When the band of the antisymmetric N-H stretch of weakly hydrogen-bonded NH2 bonded to Si (one mode per cell) at the reacting site after the step N-H* + SiMe3Cl → N-SiMe3* + HCl on β-Si3N4(0001) with 6.0 NH2 and 6.0 NH per nm² (1.5 nm² cell) is calculated with r2SCAN+rVV10 (remark: the product may have lower forms), the hydrogen-bonding distance H···C/N is 2.44 angstrom.